Crystal & Symmetry & System & Method & Result & lab value \\
\hline
hexagonal GaFe$_{3}$Te$_{2}$ & P6$_{3}$/mmc, no. 194 & compare: mixture & LDA & volume V calculated within the local density approximation (LDA) 17.81 Å³/atom; LDA formation energy -0.098 eV per atom; largest atomic magnetic moment in the local density approximation 2.04 μB & - \\
monoclinic Sr$_{6}$Ge$_{2}$OS & P2$_{1}$/c, no. 14 & (010) face & r2SCAN & surface formation energy 0.5 J m-2 & - \\
tetragonal Pt$_{3}$Ru$_{4}$ & I4/mmm, no. 139 & - & r2SCAN & rigidity modulus 159 GPa; Young's modulus of elasticity 405 GPa & - \\
cubic GaRu$_{2}$Ge & Fm$\bar{3}$m, no. 225 & H$_{i}$ & r2SCAN & interstitial hydrogen binding energy -0.82 eV; volume occupied by a single inserted H atom 4.8 Å³; net spin moment change of the simulation cell after inserting one hydrogen atom 0.00 μB & - \\
monoclinic Ta$_{3}$FeCa$_{3}$RbO$_{13}$ & P2$_{1}$, no. 4 & - & HSE06 & theoretical minimum vertical gap between the valence and conduction bands 2.23 eV & - \\
cubic In$_{2}$Au & Fm$\bar{3}$m, no. 225 & - & r2SCAN & density ρ 9.99 g cm⁻³; decomposition energy ΔE$_{d}$ (compound minus competing phases) -60 meV atom⁻¹; cohesion energy 3.05 eV per atom; electronic density of states at the Fermi level N(E$_{F}$) 0.33 per eV per atom & density 10.3 g/cm³ \\
monoclinic Rb$_{2}$Ga$_{2}$O$_{7}$B$_{2}$ & P2$_{1}$/c, no. 14 & - & G₀W₀@r2SCAN (with r2SCAN's spin-orbit coupling added) & theoretical direct QP gap (G₀W₀+SOC) 7.06 eV; theoretical energy of the minimum direct gap above E$_{g}$ in G₀W₀ with SO coupling 0.00 eV & - \\
orthorhombic Sn$_{3}$CoFe$_{2}$ & Cmmm, no. 65 & (010) face & r2SCAN & surface formation energy 1.0 J m-2 & - \\
triclinic Be$_{2}$HfMg$_{3}$B$_{26}$ & P$\bar{1}$, no. 2 & - & G₀W₀@r2SCAN & theoretical E$_{g}$^QP (G₀W₀) 1.21 eV & - \\
monoclinic Bi$_{5}$Ge$_{2}$O$_{12}$ & C2/m, no. 12 & - & r2SCAN & theoretical E$_{gap}$ 0.0 eV & - \\
monoclinic ordered Sb$_{2}$Te$_{1.5}$Se$_{1.5}$ & Cm, no. 8 & - & r2SCAN+rVV10 & incompressibility 32 GPa & - \\
orthorhombic InCuBaS$_{3}$ & Cmcm, no. 63 & - & HSE06 & theoretical E$_{gap}$ 1.4 eV & - \\
monoclinic SnSr$_{3}$Se$_{2}$S$_{2}$ & Cm, no. 8 & - & r2SCAN+rVV10 & density ρ 4.36 g cm⁻³; decomposition energy ΔE$_{d}$ (compound minus competing phases) 25 meV atom⁻¹; cohesion energy 4.54 eV per atom & - \\
orthorhombic Pt$_{7}$Ni$_{3}$B & Cmcm, no. 63 & - & r2SCAN & incompressibility 227 GPa & - \\
rhombohedral (CH$_{4}$)$_{3}$(S$_{6}$) & R3, no. 146 & - & HSE06 & theoretical E$_{gap}$ 3.7 eV & - \\
CsGaTeS & C2/c & - & r2SCAN & average volume per atom 35 Å³/atom & - \\